o-HfO2 (Pca21), complex of a Ta dopant on a Hf site and a Zr dopant on a Hf site, charge -1, spin 1, about C1 symmetry, nucleus: Hf with 7 O at 2.05 to 2.22 Å, 3.46 Å from the atom with the most spin; PBEsol on HSE06 geometries (remark: hardly checked against measurements for such a metal; the electron may be partly the host's own; the isotropic part lacks core polarization); isotropic hyperfine coupling constant of ¹⁷⁷Hf 11.3 MHz; ¹⁷⁷Hf dipolar HFC A_dip (A∥ = A_iso + 2A_dip) -0.39 MHz